Formula	Symmetry	Method	Remark	Formation energy per atom [eV atom⁻¹]	experiment
AgGaTe₂	R3m, no. 160	HSE	-	-0.3	AgGaTe2 (I-42d): formation enthalpy -119.6 kJ/mol, or -0.3099 eV/atom (298 K, EMF)
BeCd₃Te₄	P4̄3m, no. 215	r²SCAN	-	-0.5	-
Ta2Al3Pb	Fmmm	rVV10	-	0.2	-
B₂Ir₂LaN	I4/mmm, no. 139	DFT-LDA	doubtful: it includes the strain energy of another functional's geometry	-1.1	-
Lu₂O₅Ti	C2/c, no. 15	r2SCAN+rVV10	-	-3.7	-
BaGe₃Zn	I4mm, no. 107	MS-PBEl	-	-0.3	-
CuPSr	F4̄3m, no. 216	PBEsol+D3(BJ)	-	-0.4	-
MoVW₂	Fm3̄m, no. 225	MACE-MPA-0 (machine-learned potential)	-	-0.1	-
CN₂Ta₂W	Cm, no. 8	r²SCAN	-	-0.9	-
Cd₂Mg₄Se₅Te	P1, no. 1	PBEsol+D3	doubtful: it includes the strain energy of another functional's geometry	-0.9	-
Ag₂Cl₆GePb	R3, no. 146	WC	-	-0.9	-
AlCW₂	P6₃/mmc, no. 194	GGA-PBEsol	-	0.0	-